Computed values

compound & space group & system & functional & result \\
\hline
MoS$_{4}$W & P$\bar{6}$m2 & at 0.5 gigapascals & PBE+D3(BJ) & lattice constant a 3.147 Å; lattice constant c 12.03 Å; density 6.564 g/cm³; mean distance to the nearest neighbour 2.402 Å \\
LiOH & P4/nmm & +2% biaxial strain in the (001) plane & r2SCAN+D3(BJ) & hole mass (harmonic mean over directions) 1.862 m_e; energy relative to the unstrained cell 1.672 meV/atom; mean in-plane stress, positive in tension 1.760 GPa \\